DFT results

At the r2SCAN meta-GGA level, YCr in #221 (no spin) shows an atomic volume of 20 Å^3/atom.

According to r2SCAN meta-GGA, CeLu2MgN4 in Cmmm has a ΔEf of -1.6 eV atom⁻¹.

According to r2SCAN meta-GGA, Ti3OsIr in I4mm (no spin) has an atomic volume of 15 Å^3/atom.

At the r²SCAN+rVV10 level, Zn₃O₂Te in #6 shows a ΔEf of -1.2 eV atom⁻¹.